DFT results

Within optB88-vdW//r2SCAN+rVV10, the reaction [C11H19O2]* + RuO4 → [C11H19O2]O2RuO2* at a full inhibitor layer of 2,2,6,6-tetramethyl-3,5-heptanedione (enol) (bound by Hthd + OH* → C11H19O2* + H2O; 1.4 per nm²), less one molecule per cell, on amorphous SiO2 with 4.1 OH per nm² (1.45 nm² cell) (remark: not checked against measurements; one patch of a glass that a learned potential made; other bonds change too; the slab has a lower form) is found to have an energy of the adsorbed products relative to the separated reactants of -1.25 eV.
The removal of one surface atom as HfBr4(g) on rearranged form of bare monoclinic HfO2(001), after replacing 2.8 O per nm² by 2 Br each (1.05 nm² cell) was studied in RPBE//r2SCAN+rVV10 (remark: not checked against measurements; a rebuilt layer, which a real surface needn't reach; an upper bound), where its ΔE_removal at the most favorable site found, with any ligands drawn from the surface equals 1.52 eV.
Within HSE06 on r2SCAN geometries, an In atom (bonded to 6 O; to 5 O without the defect; 2.58 Å from the defect) at interstitial H (charge +1; as a hydroxyl; nearest metals Zn at 2.5 Å, Zn at 2.5 Å, In at 2.6 Å, Zn at 2.7 Å and Ga at 3.1 Å) in InGaZnO4 in the amorphous state (remark: such values missed their lab check, which had only other elements; a learned potential made the glass; includes a lasting rearrangement of the glass) is found to have a ¹¹⁵In NMR quadrupolar coupling parameter C_Q of -143 MHz.
A vacancy on the Ga sublattice in gallium(III) phosphide (charge -2, spin 1/2, about C3v symmetry, nucleus: Ga with 4 P at 2.32 to 2.39 Å, 4.48 Å from the atom with the most spin, mean of 6 alike) was studied in HSE06 (remark: the isotropic part lacks core polarization), where its A_iso(⁶⁹Ga) equals -8.49 MHz and its anisotropic part (A∥ − a_iso)/2 of the ⁶⁹Ga hyperfine interaction equals -0.26 MHz.
Within B2GP-PLYP-D3(BJ)//ωB97X-D3(BJ), the gas-phase dissociative electron attachment e⁻ + ZrCl3(OMe) → ZrCl2(OMe) + Cl⁻ (remark: not checked against measurements) is found to have a 0 K thermochemical limit for the reaction of 1.53 eV.
Within PBE0-D3(BJ)//ωB97X-D3(BJ), the gas-phase dissociative ionization e⁻ + YHEt2 → YHEt + C2H5⁺ + 2 e⁻ (remark: not checked against measurements) is found to have a 0 K thermochemical limit for the reaction of 10.88 eV.
Within CCSD(T)//ωB97X-D3(BJ), the gas-phase dissociative ionization e⁻ + InH3(SMe2) → InH3 + Me2S⁺ + 2 e⁻ (remark: not checked against measurements) is found to have a 0 K thermochemical limit for the reaction of 9.31 eV.
gaseous TiF3(C2H4) (name: (ethylene)trifluorotitanium) was studied in ωB97M-V//ωB97X-D3(BJ) (remark: not checked against measurements), where its adiabatic electron affinity EA_ad equals 1.87 eV.